Within DFT (PBEsol), TaMn3Ge2C2 (space group No. 156) is found to have a volume of 11.5 Å³ per atom.
Within r²SCAN+SOC, Hf2ZrRh (space group P4/mmm) (+1.6% uniaxial strain along [110]) is found to have a volume of 19.8 Å³ per atom.